Calculated properties

## free-standing Hf0.5Zr0.5O2 slab (parent phase: polar orthorhombic Pca21, orientation: (110), cation layers: 16), P ∥ c, alternating Hf/Zr planes, unpassivated
r2SCAN+rVV10 results
remark: this method missed its lab check
change from the bulk in the spacing between cation layers 7 and 8 (counted from the surface, mean of both faces): -0.1 %
change from the bulk in the spacing between cation layers 8 and 9 (counted from the surface, mean of both faces): 0.2 %

## a free-standing (011) film of 12 cation layers cut from polar orthorhombic (Pca21) ZrO2, polar axis c, with 3 H2O taken up on each face and 1 × (H⁺ taken off on the positive face and H⁺ added on the negative face) per 38 Å² cell
r2SCAN+rVV10 results
remark: not checked against measurements
change from the bulk in the spacing between cation layers 7 and 8 (counted from the polarization's positive face): -0.1 %
change from the bulk in the spacing between cation layers 8 and 9 (counted from the polarization's positive face): 0.1 %
change from the bulk in the spacing between cation layers 9 and 10 (counted from the polarization's positive face): -0.1 %
change from the bulk in the spacing between cation layers 10 and 11 (counted from the polarization's positive face): 0.8 %
change from the bulk in the spacing between cation layers 11 and 12 (counted from the polarization's positive face): -4.1 %